{"formula": "NiCrTe₂", "sg": "#44", "case": "(010) face, slab thickness = 5.7 Å", "xc": "GGA-PBE", "net spin moment [μB per atom]": 0.92}
{"formula": "CeTe3", "sg": "Cmcm", "case": "sheet, 1 layer", "xc": "PBE+D3(BJ)", "net spin moment [μB per atom]": 0.19}
{"formula": "LaCeTe₆", "sg": "#38", "xc": "PBE+D3", "net spin moment [μB per atom]": 0.08}
{"formula": "tetragonal Mn2As", "sg": "P4/nmm", "xc": "GGA-PBE", "net spin moment [μB per atom]": 1.66}
{"formula": "cubic perovskite RuCaO₃", "xc": "r2SCAN meta-GGA", "net spin moment [μB per atom]": 0.41}
{"formula": "MnP", "case": "(001) surface slab, ~9 Å thick, outermost P replaced by As", "xc": "LDA (VWN)", "remark": "doubtful: the cells may be in different spin or electronic states, so their differences needn't come from the stated change", "net spin moment [μB per atom]": 0.50}
{"formula": "Na2ReIBr5", "case": "sheet", "xc": "HSE06 hybrid DFT", "net spin moment [μB per atom]": 0.33}
{"formula": "MnAs", "sg": "Pnma", "case": "(001) surface, 6.0 Å film", "xc": "AM05", "net spin moment [μB per atom]": 1.20}
{"formula": "CoLaSi", "sg": "#129", "case": "(100) face, slab thickness = 4.1 Å", "xc": "GGA-PBE", "net spin moment [μB per atom]": 0.00}
{"formula": "CrPdSb₂", "case": "(101̄0) surface slab, ~7 Å thick, outermost Sb replaced by Si", "xc": "GGA-PBE", "net spin moment [μB per atom]": 0.78}
{"formula": "VMn₂SbTe₅", "sg": "#156", "case": "2D form, 2-layer", "xc": "PBE+D3(BJ)", "net spin moment [μB per atom]": 1.27}
{"formula": "MoWFe2Ga4Ge4", "sg": "I-42m", "xc": "r2SCAN meta-GGA", "net spin moment [μB per atom]": 0.46}
{"formula": "CoW", "sg": "#187", "case": "(112̄0) face, slab thickness = 5.4 Å", "xc": "r2SCAN meta-GGA", "net spin moment [μB per atom]": 0.66}
{"formula": "AgCo", "sg": "#166", "case": "(101̄0) face, slab thickness = 5.5 Å", "xc": "DFT-LDA", "net spin moment [μB per atom]": 0.88}
{"formula": "ordered MoZr₀.₅Ti₀.₅O₄", "sg": "#21", "xc": "DFT-LDA", "net spin moment [μB per atom]": 0.27}
{"formula": "Ni₃Pt", "sg": "#15", "case": "(001) face, slab thickness = 5.5 Å", "xc": "GGA-PBE", "net spin moment [μB per atom]": 0.66}
{"formula": "rock-salt CrN", "sg": "Fm-3m", "xc": "WC", "remark": "not the ground state", "net spin moment [μB per atom]": 1.08}
{"formula": "BiMnO3", "sg": "R3c", "xc": "r2SCAN meta-GGA", "net spin moment [μB per atom]": 0.80, "lab value": "BiMnO3 (perovskite): saturation moment per atom 0.72 μB"}
{"formula": "Ru₃Fe", "sg": "#221", "xc": "r2SCAN meta-GGA", "remark": "doubtful", "net spin moment [μB per atom]": 0.24}
{"formula": "L10 FeNi", "sg": "P4/mmm", "case": "(110) surface, 3.5 Å film", "xc": "AM05", "net spin moment [μB per atom]": 1.79}
{"formula": "NiIr₂", "case": "(0001) surface slab, approximately 13 Å thick, {111} in cubic notation", "xc": "GGA-PBEsol", "net spin moment [μB per atom]": 0.23}
{"formula": "manganosite (MnO)", "case": "(001) face, slab thickness = 17.4 Å", "xc": "WC", "remark": "not the ground state", "net spin moment [μB per atom]": 2.28}
{"formula": "PtCo₂Fe", "sg": "#12", "xc": "DFT-LDA", "net spin moment [μB per atom]": 1.50}
{"formula": "CuNa₂O₂", "sg": "#71", "case": "(010) face, slab thickness = 9.1 Å", "xc": "GGA-PBEsol", "net spin moment [μB per atom]": 0.16}
{"formula": "PdCo₆", "sg": "#12", "xc": "PW91", "net spin moment [μB per atom]": 1.49}
{"formula": "Co₃V", "sg": "#139", "case": "(100) face, slab thickness = 5.2 Å", "xc": "DFT-LDA", "remark": "doubtful", "net spin moment [μB per atom]": 0.47}
{"formula": "NiFeMn", "sg": "#107", "case": "(110) face, slab thickness = 6.9 Å", "xc": "GGA-PBE", "remark": "not the ground state", "net spin moment [μB per atom]": 1.57}
{"formula": "L10 CoPt", "sg": "P4/mmm", "case": "(110) surface, 3.8 Å film", "xc": "revPBE", "net spin moment [μB per atom]": 1.26}
{"formula": "HfVS4", "sg": "P2/m", "case": "sheet, 2 layers", "xc": "PBE+D3(BJ)", "net spin moment [μB per atom]": 0.17}
{"formula": "Rh₄CoFe₃Sc₄", "sg": "#10", "xc": "DFT-LDA", "net spin moment [μB per atom]": 0.62}
{"formula": "NiMnCl₂I₂", "sg": "#8", "xc": "DFT-LDA", "net spin moment [μB per atom]": 1.14}
{"formula": "MnS₂", "sg": "#205", "xc": "GGA-PBE", "net spin moment [μB per atom]": 0.33}